Computed values

We ran HSE06 hybrid DFT on rhombohedral Al3 As3 In1 P1 (R3m, rhombohedral) and found that its formation energy per atom is -0.56 eV atom⁻¹.